| formula | symmetry | functional | magnetization M [μ_B/atom] |
|---|---|---|---|
| RbNiO2 | C2/m | r2SCAN meta-GGA | 0.00 |
| ordered CsTe0.5S1.5 | Pnma, orthorhombic | r²SCANh | 0.00 |